## cation-first Al2Ga2AsSb3/GaIn3P2As2 interface with GaIn3P2As2 under +1% strain
Our DFT code (PBE) results
remark: positive if it keeps its carrier in the second material
VBM offset: -0.429 eV
conduction-band offset ΔEc: 0.263 eV

## cation-first Al2In2AsSb3/Ga3InSb4 interface with Ga3InSb4 under −2.5% strain
HSE06 with PBE spin-orbit shift and PBE potential alignment results
remark: positive if it keeps its carrier in the second material
VBM offset: 0.340 eV
conduction-band offset ΔEc: 0.0387 eV

## cation-first In4PAs3/AlGa3Sb4 interface with AlGa3Sb4 under +0.5% strain
Our DFT code (LDA) results
remark: positive if it keeps its carrier in the second material
VBM offset: 0.381 eV
conduction-band offset ΔEc: -0.830 eV

## In4PAs3 on InAs at +0.5% strain, cation first
Our DFT code (LDA) results
remark: positive if it keeps its carrier in the second material
VBM offset: 0.0372 eV
conduction-band offset ΔEc: 0.132 eV

## cation-first GaInAsSb/Ge7Sn interface with Ge7Sn under +1% strain
VASP (PBE) results
remark: positive if it keeps its carrier in the second material
VBM offset: 0.286 eV
conduction-band offset ΔEc: -0.0776 eV

## cation-first AlGaAs2/GaInAs2 interface with GaInAs2 under −1% strain
VASP (LAK) results
remark: positive if it keeps its carrier in the second material
VBM offset: 0.264 eV
conduction-band offset ΔEc: 0.458 eV

## cation-first AlSb/AlGa3Sb4 interface with AlGa3Sb4 under −1.6% strain
HSE06 with PBE spin-orbit shift and PBE potential alignment results
remark: positive if it keeps its carrier in the second material
VBM offset: 0.300 eV
conduction-band offset ΔEc: 0.232 eV

## cation-first Al2AsSb/GaIn3As4 interface with GaIn3As4 under −1% strain
Our DFT code (r²SCAN) results
remark: positive if it keeps its carrier in the second material
VBM offset: -0.0437 eV
conduction-band offset ΔEc: 0.778 eV

## CdSe on GaInAs2 at +2.5% strain, cation first
VASP (PBE) results
remark: positive if it keeps its carrier in the second material
VBM offset: 1.01 eV
conduction-band offset ΔEc: -0.100 eV

## AlGaPAs on Ga2PAs at +0% strain, cation first
Our DFT code (PBE) results
remark: positive if it keeps its carrier in the second material
VBM offset: 0.278 eV
conduction-band offset ΔEc: -0.0705 eV

## Al3GaP4 on GaP at +1.4% strain, anion first
HSE06 with PBE spin-orbit shift and PBE potential alignment results
remark: positive if it keeps its carrier in the second material
VBM offset: 0.448 eV
conduction-band offset ΔEc: -0.288 eV

## cation-first Al4AsSb3/GaIn3As4 interface with GaIn3As4 under +1% strain
VASP (LAK) results
remark: positive if it keeps its carrier in the second material
VBM offset: -0.0878 eV
conduction-band offset ΔEc: 0.746 eV

## InAs on In2AsSb at +1.5% strain, cation first
VASP (PBE) results
remark: positive if it keeps its carrier in the second material
VBM offset: 0.132 eV
conduction-band offset ΔEc: -0.204 eV

## AlInAs2 on Ge at +1% strain, cation first
Our DFT code (LDA) results
remark: positive if it keeps its carrier in the second material
VBM offset: 0.869 eV
conduction-band offset ΔEc: 0.145 eV

## cation-first AlSb/GaSb interface with GaSb under +1.45% strain
Our DFT code (r²SCAN) results
remark: positive if it keeps its carrier in the second material
VBM offset: 0.391 eV
conduction-band offset ΔEc: 0.734 eV

## InP on GaIn3As4 at −1.7% strain, cation first
Our DFT code (PBE) results
remark: positive if it keeps its carrier in the second material
VBM offset: 0.411 eV
conduction-band offset ΔEc: 0.487 eV